RuAsP (P21/c) by r2SCAN -> net spin moment 0.00 μB/atom
La2HfN3 (P-3m1) by r2SCAN -> net spin moment 0.00 μB/atom
beta-SnSe (Cmcm) by optB86b-vdW -> net spin moment 0.00 μB/atom
Sr15CaCu32O32 (C2) by B3LYP -> net spin moment 0.00 μB/atom
La2BiTaO7 (C2221) by PBEsol -> net spin moment 0.00 μB/atom
CaScAl3O7 (P21/c) by HSE06 -> net spin moment 0.00 μB/atom
CeAl2N3 (Cmc21) by r2SCANh (remark: the magnetic order is undecided) -> net spin moment 0.00 μB/atom
ordered Mg0.5Cd1.5Sb4SiBr8 (P-3m1) by r2SCAN+rVV10 -> net spin moment 0.00 μB/atom
BaY2Zr6N9 (C2/m) by r2SCAN -> net spin moment 0.00 μB/atom
LuHf2N2 (R-3m) by r2SCAN -> net spin moment 0.00 μB/atom
Mg4Al6S13 (I-43m) by r2SCAN -> net spin moment 0.00 μB/atom
TlBO3 (Pnma) by r2SCAN+rVV10 -> net spin moment 0.00 μB/atom
K3TlPt2Te4 (C2) by r2SCAN+rVV10 -> net spin moment 0.00 μB/atom
Ca4N2Cl (R-3m) by r2SCAN+rVV10 -> net spin moment 0.00 μB/atom
Ba5LaTh25P32 (P2/m) by PBEsol -> net spin moment 0.00 μB/atom
ordered Hf0.5Ti0.5IrPt2 (I4/mmm) by PBEsol -> net spin moment 0.00 μB/atom
Os3Ir7Al11 (R3m) by r2SCAN -> net spin moment 0.00 μB/atom
MoP2 (Pnma) by r2SCAN -> net spin moment 0.00 μB/atom
SrFeO4 (I41/a) by r2SCAN -> net spin moment 0.00 μB/atom
GaAlO3 (Pna21) by r2SCAN+rVV10 -> net spin moment 0.00 μB/atom
InPO4 (Pmn21) by r2SCAN -> net spin moment 0.00 μB/atom
CuC2NH2Br (P-1) by r2SCAN+D4 -> net spin moment 0.00 μB/atom
CrTaO4 (I41md) by r2SCAN+U -> net spin moment 0.00 μB/atom
Y2Cu2O5 (Pna21) by r2SCAN+U+rVV10 (remark: the magnetic order is undecided) -> net spin moment 0.00 μB/atom